First-principles data

| Crystal | Symmetry | Functional | ε1 at 633 nm | Im(ε) at 633 nm |
|---|---|---|---|---|
| As3CuPt4Sr2 | P-4m2 | r2SCAN | 1.4 | 16 |
| Au2Ge4HfZr | P4mm | r2SCAN | -3.5 | 25 |
| HfMoTa | I4mm | r2SCAN | 8.6 | 25 |
| divanadium carbide | Pnma | r2SCAN | 4.7 | 28 |
| GeMn2 | I4/mmm | r2SCAN | 0.18 | 23 |
| Pt5TlP | P4/mmm | r2SCAN | 3.2 | 29 |
| Co5Zn | P-62m | r2SCAN | -14 | 26 |
| InMg6Rh5 | Immm | r2SCAN | -10 | 19 |
| CuNi2Sc3 | P4/mmm | r2SCAN | -0.96 | 5.9 |
| CuMg2Pt | P4/mmm | r2SCAN | -14 | 15 |
| Al7PdSr2 | P-4m2 | r2SCAN | -0.55 | 26 |
| LiNaS4Sn2 | Fmm2 | r2SCAN | 2.9 | 1.7 |
| LaRh2As2 | C2/m | r2SCAN | 1.6 | 15 |
| Hf4Ir3Nb | I4/mmm | r2SCAN | 6.7 | 29 |
| Fe2GaNNi | P4/mmm | r2SCAN | 8.2 | 23 |
| B2InRu5Zr2 | P4/mbm | r2SCAN | 11 | 21 |
| Mo3Cr3Si2 | R32 | r2SCAN | 4.3 | 39 |
| GaYZr | P4/nmm | r2SCAN | -4.1 | 14 |
| Mo4Pt2Rh3 | C2/m | r2SCAN | -6.0 | 39 |
| AlNaSi | P4/nmm | r2SCAN | 17 | 3.0 |
| Al3CaPd3Y2 | Amm2 | r2SCAN | -4.4 | 12 |
| CuGaSr | P-62m | r2SCAN | -7.0 | 17 |
| Zr3Ga2 | P4/mbm | r2SCAN | 1.4 | 11 |
| Ge4Ni4Sr | I4/m | r2SCAN | 2.3 | 30 |
| In3PtSc3Sn2 | P-62m | r2SCAN | 4.3 | 22 |
| GaRu4Ti3 | R-3m | r2SCAN | 29 | 35 |
| Cu3Ni | Pmmn | r2SCAN | -9.7 | 20 |
| Co4Hf4Si7 | I4/mmm | r2SCAN | 4.4 | 17 |
| CuGaRhZn | F-43m | r2SCAN | -4.9 | 6.7 |
| Ca5Pd6Y | Cmmm | r2SCAN | -11 | 8.3 |
| Al3Au2Hf2IrTi | Amm2 | r2SCAN | 1.4 | 22 |
| In2Pd9Sn | P4/mmm | r2SCAN | -13 | 31 |